Calculated properties

gallium dangling bond back-bonded to three nitrogen atoms near the interface of SiO2 on polar GaN faces, 0.7 Å into the GaN from interface 1, the Ga face, (0001), of GaN against SiO2, total charge 0, reaction: Ga-H + H′2 → Ga-H′ + HH′ | r2SCAN meta-GGA (remark: one path at one site in one model; an end point may not be fully relaxed; the path dips below its end; not checked against measurements) | E_FS relative to isolated neutral passivated site + H2(g) 0.06 eV
O dangling bond (backed by one Si) near the interface of SiO2 on Si0.75Ge0.25(001) strained to Si, 5.3 Å into the amorphous SiO2 from interface 1, total charge 0, reaction: O-H + H′2 → O-H′ + HH′ | r2SCAN meta-GGA (remark: one path at one site in one model; the products have a lower arrangement; the same calculation in HSE06 missed its lab check) | E_FS relative to isolated neutral passivated site + H2(g) 0.06 eV